Task: estimate the r²SCAN result for Ca₄Cu (P-1, no. 2).
Answer: density of states within about 0.4 eV of the Fermi level 0.889 states/eV per atom

Q: What does r²SCAN give for the (10-10) surface of Ca3PdGa3Ge2 (P-62m) (17.9 Å film)?
A: The work function is 3.1 eV.

Task: estimate the HSE result for the (101) surface of Ba5Ca (P4/mmm) (13.7 Å film) (remark: doubtful: it includes the strain energy of another functional's geometry).
Answer: surface energy 0.4 J/m²

Task: estimate the r2SCAN+D3(BJ) result for a neutral O-site vacancy (site 2 of 2) in Mg₂PtGaO₆ (R3, no. 146) (40-atom cell, from the pure elements).
Answer: formation energy 2.2 eV

Task: estimate the GGA-PBEsol result for the (110) surface of TaMn5Al4 (P4/mmm) (8.4 Å film).
Answer: density of states within about 0.2 eV of the Fermi level 0.824 states/eV per atom, spin polarisation near the Fermi level -36.79 % and largest spin moment on one atom 2.582 μB

Q: What does r²SCAN give for a Rh atom occupying a Mg lattice site in MgC₂ (P4₂/mnm, no. 136) (1 in 16)?
A: The calculated widest gap near the Fermi level is 1.586 eV and the calculated gap between filled and empty levels is 1.586 eV.

Task: estimate the r²SCAN result for Tl₂MnCl₆ (Fm-3m, no. 225).
Answer: volume 26 Å³ per atom

Q: What does r²SCAN give for an isolated sheet of WSSe?
A: The electron affinity is 3.8 eV.

Q: What does AM05 give for a Rh atom occupying a Mg lattice site in wurtzite MgSe (P6₃mc, no. 186) (1 in 24)?
A: The net spin moment of the cell is 3 μB and the largest spin moment on one atom is 1.732 μB.

Q: What does HSE give for neutral Zn on the Mg site in MgZnSnO₄ (Imma, no. 74) (28-atom cell)?
A: The calculated widest gap near the Fermi level is 3.139 eV and the calculated gap between filled and empty levels is 3.139 eV.

Q: What does GGA-PBEsol give for KAuCl2 (P63/mmc)?
A: The electron effective mass is 0.71 electron masses.

Q: What does PET-OMAD-S (machine-learned potential) give for the (100) surface of BaPtSi3 (I4mm) (4.4 Å film)?
A: The surface energy is 0.8 J/m².

Task: estimate the r²SCAN result for a sheet of CdI2.
Answer: calculated widest gap near the Fermi level 2.946 eV and calculated gap between filled and empty levels 2.946 eV

Q: What does SOGGA give for the (1 0 0) surface plane of V₃C (Pnma, no. 62) (8.2 Å film)?
A: The work function is 3.6 eV.

Q: What does HSE give for the (11-20) surface of ZrHgS2 (R-3m) (5.4 Å film)?
A: The electron affinity is 4.3 eV.

Task: estimate the GGA-PBEsol result for Y₃Rh₂ (R-3, no. 148).
Answer: density of states within about 0.4 eV of the Fermi level 0.709 states/eV per atom

Q: What does PET-OMat-S (machine-learned potential) give for the (0 0 1) surface plane of NiCuAl (Cmcm, no. 63) (5.7 Å film)?
A: The surface energy is 1.8 J/m².

Q: What does r²SCAN give for Mg₄PdPtCu₆ (R-3m, no. 166)?
A: The density of states within about 0.4 eV of the Fermi level is 0.306 states/eV per atom.

Q: What does HSEsol give for the (110) surface of RuPt5 (P4/mmm) (5.8 Å film) (remark: doubtful: it includes the strain energy of another functional's geometry)?
A: The surface energy is 2.6 J/m².

Q: What does SOGGA11 give for a neutral Pd-site vacancy (4-fold site) in Pd₃ZnO₆ (Cmmm, no. 65) (40-atom cell) (remark: doubtful)?
A: The net spin moment of the cell is 0.459 μB and the largest spin moment on one atom is 0.186 μB.

Q: What does r²SCAN give for Zr₂SiGeO₈ (I-4m2, no. 119)?
A: The formation energy is -3.1 eV per atom.

Q: What does WC give for a Pb atom occupying a Sn lattice site in AgCu₄Sn (F-43m, no. 216) (1 in 4) (remark: doubtful: it includes the strain energy of another functional's geometry)?
A: The substitution energy is 0.8 eV.

Task: estimate the GGA-PBEsol result for the (100) surface of LaRuIrB2 (I-4m2) (3.9 Å film).
Answer: density of states within about 0.2 eV of the Fermi level 0.652 states/eV per atom

Task: estimate the r²SCAN result for a Ca atom occupying a Sr lattice site in Sr₂AuCu₃Sn₄ (C222, no. 21) (1 in 6).
Answer: density of states within about 0.4 eV of the Fermi level 0.381 states/eV per atom